{"compound": "Si3N4", "system": "recoil event initiated on the silicon sublattice, β-Si3N4 structure, bonded to 4 N, 182-atom cell at 0 K, kicked along [-0.23 -0.31 0.54 1], 41° from pointing at a bonded neighbour, on a line that passes 0.8 Å from the N atom 3.8 Å ahead", "method": "r2SCAN molecular dynamics", "remark": "not checked against measurements", "energy stored in the relaxed damage (after a recoil of 61.6 eV) [eV]": 15.43}
{"compound": "MgO", "space_group": "Fm-3m, #225", "system": "recoil event initiated on the magnesium sublattice, bonded to 6 O, 184-atom cell at 0 K, kicked about 3° off [111], 52° from pointing at a bonded neighbour, on a line that passes 0.2 Å from the O atom 3.6 Å ahead, one trajectory after a recoil of 67.5 eV", "method": "PBEsol on r2SCAN geometries", "remark": "not checked against measurements", "energy stored in the relaxed damage [eV]": 9.31}
{"compound": "SiC", "space_group": "F-43m, #216", "system": "recoil event initiated on the carbon sublattice, bonded to 4 Si, 184-atom cell at 0 K, kicked about 3° off [-1-1-1], 3° from pointing at a bonded neighbour, on a line that passes 0.1 Å from the Si atom 1.9 Å ahead", "method": "r2SCAN molecular dynamics", "remark": "not checked against measurements", "energy stored in the relaxed damage (after a recoil of 46.9 eV) [eV]": 14.46, "energy stored in the relaxed damage (after a recoil of 51.4 eV) [eV]": 21.74}
{"compound": "HfO2", "system": "recoil event initiated on the hafnium sublattice, monoclinic baddeleyite structure, axes a < b < c, β = 99°, bonded to 7 O, 192-atom cell at 0 K, kicked along [1 0.27 -0.19], 39° from pointing at a bonded neighbour, on a line that passes 0.9 Å from the O atom 4.3 Å ahead, one trajectory after a recoil of 11.9 eV", "method": "HSE06 on r2SCAN geometries", "remark": "not checked against measurements", "energy stored in the relaxed damage [eV]": 2.85}
{"compound": "GaAs", "space_group": "F-43m, #216", "system": "recoil event initiated on the arsenic sublattice, bonded to 4 Ga, 144-atom cell at 0 K, kicked about 3° off [-1-1-1], 3° from pointing at a bonded neighbour, on a line that passes 0.1 Å from the Ga atom 2.5 Å ahead", "method": "r2SCAN molecular dynamics", "remark": "not checked against measurements", "energy stored in the relaxed damage (after a recoil of 10.9 eV) [eV]": 5.29, "energy stored in the relaxed damage (after a recoil of 11.9 eV) [eV]": 5.30}
{"compound": "Si2N2O", "system": "recoil event initiated on the nitrogen sublattice, sinoite structure, axes c < b < a, bonded to 3 Si, 200-atom cell at 0 K, kicked along [0.34 0.45 -1], 51° from pointing at a bonded neighbour, on a line that passes 1.3 Å from the Si atom 1.1 Å ahead, one trajectory after a recoil of 17.2 eV", "method": "r²SCAN", "remark": "not checked against measurements", "energy stored in the relaxed damage [eV]": 9.88}
{"compound": "C", "space_group": "Fd-3m, #227", "system": "recoil event initiated on the carbon sublattice, bonded to 4 C, 184-atom cell at 0 K, kicked along [-1 -0.52 -0.09], 43° from pointing at a bonded neighbour, on a line that passes 0.8 Å from the C atom 2.4 Å ahead, one trajectory after a recoil of 39.1 eV", "method": "PBEsol on r2SCAN geometries", "remark": "not checked against measurements", "energy stored in the relaxed damage [eV]": 11.19}
{"compound": "Al2O3", "system": "recoil event initiated on the oxygen sublattice, corundum structure, bonded to 4 Al, 190-atom cell at 0 K, kicked along [-0.57 1 -0.43 -0.25], 48° from pointing at a bonded neighbour, on a line that passes 1.1 Å from the O atom 4.5 Å ahead, one trajectory after a recoil of 32.6 eV", "method": "HSE06 on r2SCAN geometries", "remark": "not checked against measurements", "energy stored in the relaxed damage [eV]": 11.11}
{"compound": "SiO2", "system": "recoil event initiated on the oxygen sublattice, α-quartz structure, bonded to 2 Si, 180-atom cell at 0 K, kicked about 3° off [000-1], 45° from pointing at a bonded neighbour, on a line that passes 1.2 Å from the Si atom 1.1 Å ahead, one trajectory after a recoil of 20.6 eV", "method": "HSE06 on r2SCAN geometries", "remark": "not checked against measurements", "energy stored in the relaxed damage [eV]": 9.65}
{"compound": "AlN", "space_group": "P63mc, #186", "system": "recoil event initiated on the aluminum sublattice, wurtzite structure, bonded to 4 N, 192-atom cell at 0 K, kicked about 3° off the line of one of its bonds, away from that neighbour, 67° from pointing at a bonded neighbour, 72° from the c axis, on a line that passes 1.3 Å from the Al atom 4.2 Å ahead, one trajectory after a recoil of 29.7 eV", "method": "RPBE on r2SCAN geometries", "remark": "not checked against measurements", "energy stored in the relaxed damage [eV]": 11.32}